Simulation summary

Formula	Space group	System	Functional	Volume [Å³/atom]
Sn3PbTe4	Cmmm, orthorhombic	-	optB88-vdW	33.6
Sn3GeO8	P-4m2, tetragonal	-2% (110) biaxial strain	r²SCAN	12.6